Calculated properties

Within r2SCAN molecular dynamics, the recoil ejection of HfBr2 from the surface of monoclinic HfO2(-111), initially bare, with O replaced by 2 Br at 5.3 per nm² (HfBr2 given 12.2 eV along the outward surface normal as one unit, bound by 3 Hf-Br and 1 Hf-O bonds, Hf 2.07 Å beneath the top atom, 1.31 nm² cell, T = 0 K, one MD run, leaving fragment counted as the kicked atoms and any ligands that stayed on them, without those that detached) (remark: may be off, as the trajectory didn't conserve energy well) is found to have a force pulling the departing fragment back at t = 20.04 fs of 5.36 eV/Å, a force pulling the departing fragment back at t = 44.04 fs of 6.87 eV/Å, a force pulling the departing fragment back at t = 71.81 fs of -0.77 eV/Å, a force pulling the departing fragment back at t = 101.64 fs of 3.59 eV/Å, a force pulling the departing fragment back at t = 139.95 fs of 0.49 eV/Å and a force pulling the departing fragment back at t = 179.47 fs of -0.17 eV/Å.

Within r2SCAN molecular dynamics, the recoil ejection of Si(OH) from the surface of α-quartz SiO2(10-10) with 7.6 vicinal silanols per nm² (centre-of-mass kick of 26.13 eV on Si(OH) along the outward normal, anchored by 3 Si-O bonds, Si 1.35 Å under the highest atom, 1.31 nm² cell, 0 K, one trajectory, fragment defined as the kicked atoms plus attached ligands, excluding any that came off) is found to have a force pulling the departing fragment back at t = 5.13 fs of 8.81 eV/Å, a force pulling the departing fragment back at t = 10.42 fs of 10.73 eV/Å, a force pulling the departing fragment back at t = 17.06 fs of 7.83 eV/Å, a force pulling the departing fragment back at t = 23.34 fs of 6.51 eV/Å, a force pulling the departing fragment back at t = 32.02 fs of 6.15 eV/Å and a force pulling the departing fragment back at t = 42.38 fs of 6.12 eV/Å.

The recoil ejection of TiO from the surface of initially bare TiN(100), then modified (N replaced by O: 11.2 per nm²) (kick along the outward normal to the group TiO as a whole with ligands that it shared with its neighbours, which has 4 Ti-O and 3 O-Ti bonds to the surface and whose Ti lies 0.88 Å below the highest atom, 0.71 nm² cell at 0 K, one trajectory after a recoil of 7.328 eV, the departing fragment being the kicked atoms with any ligands that hung on them, less any that have broken away) was studied in r2SCAN molecular dynamics, where its force pulling the departing fragment back at t = 12.82 fs equals 3.61 eV/Å, its force pulling the departing fragment back at t = 25.28 fs equals 3.71 eV/Å, its force pulling the departing fragment back at t = 41.71 fs equals 3.05 eV/Å, its force pulling the departing fragment back at t = 63.97 fs equals 3.45 eV/Å, its force pulling the departing fragment back at t = 111.15 fs equals 0.05 eV/Å and its force pulling the departing fragment back at t = 167.29 fs equals -0.46 eV/Å.

The recoil ejection of ZnF from the surface of rearranged form of amorphous InGaZnO4 with OH, then modified (added HF: 5.2 per nm²) (kick along the outward normal to the group ZnF as a whole with ligands that it shared with its neighbours, which has 3 Zn-O, 1 Zn-F and 1 F-Zn bonds to the surface and whose Zn lies 3.80 Å below the highest atom, 1.16 nm² cell at 0 K, one trajectory after a recoil of 10.98 eV, the departing fragment being the kicked atoms with any ligands that hung on them, less any that have broken away) was studied in r2SCAN molecular dynamics (remark: may be off, as the trajectory didn't conserve energy well; a learned potential made the glass), where its force pulling the departing fragment back at t = 10.3 fs equals 3.00 eV/Å, its force pulling the departing fragment back at t = 22.3 fs equals 3.99 eV/Å, its force pulling the departing fragment back at t = 34.3 fs equals 3.28 eV/Å, its force pulling the departing fragment back at t = 48.05 fs equals 2.70 eV/Å, its force pulling the departing fragment back at t = 64.29 fs equals 1.80 eV/Å and its force pulling the departing fragment back at t = 80.79 fs equals 1.37 eV/Å.